Simulation summary

r2SCAN on r2SCAN+rVV10 geometries gives a C atom (in a molecule with no bond to the surface; bonded to 3 H and C) of intact adsorbed BuNH2 on α-cristobalite SiO2(101) with 4.9 single silanols per nm² (coverage 0.61 per nm²) an initial-state Bader charge of C (no core hole) of 0.00 e, a Bader charge of C with the core hole (hole charge included) of -1.11 e and an adsorbate Bader electron gain in the core-hole state (overstates charge transfer) of 0.04.